| formula | system | theory | energy of mixing from InGaSe2 and InGaTe2 as such sheets [meV/atom] |
|---|---|---|---|
| ordered In0.5Ga0.5Te0.25Se0.75 | two-dimensional crystal | DFT-r2SCAN | -3.729 |
| ordered In0.5Ga0.5Te0.5Se0.5 | two-dimensional crystal | DFT-r2SCAN | 10.39 |